Calculated properties

intermetallic Mg3YSc3 [P6_3/m], (0001) facet, film thickness 10.5 Å / HSE03 / calculated band-gap energy 0.00 eV
intermetallic SrMnSn [P4/nmm], neutral V_Sn, relative to the pure elements, supercell of 24 atoms / DFT (PBEsol) / formation energy 2.87 eV